HfS (I4₁md, no. 109) was studied in BLYP (remark: without LO-TO splitting), where its highest phonon wavenumber at q = 0 (without LO–TO splitting) equals 339 cm^-1. PbAl₄ (I4/m, no. 87) was studied in HSE06, where its V/N equals 20.0 Å3/atom. Ga4AlAs2Sb3 (Imm2) was studied in r2SCAN, where its V/N equals 26.4 Å3/atom. NbAlCaSrO₆ (F-43m, no. 216) was studied in r2SCAN, where its average electron effective mass equals 0.91 m₀.